DFT results

Compound, Space group, Case, Method, Remark, mh* (harmonic average over directions) [m_e]
Sc2BiSbTe6, Cm, -, LDA, -, 0.356
LiAgSO₄, "I4̄, #82", -, MS0, doubtful, 8.086
Ga2AlAsTe3, Cm, -, r2SCAN, doubtful, 0.341
Cs₂PoAt₆, "Fm3̄m, #225", -, PBEsol, doubtful, 0.618
Mg₂Pb₃S₃Se₂, "R3̄m, #166", -, rSCAN, -, 0.266
Ag₂HgGeS₄, "I4̄, #82", -, PBEsol, -, 0.738
B₄P₂AsSb, "Cm, #8", -, r2SCAN, -, 0.258
hafnium(IV) sulfide, "R3̄m, #166", "two-dimensional (2D) nanosheet, 2L", r2SCAN+rVV10, -, 0.269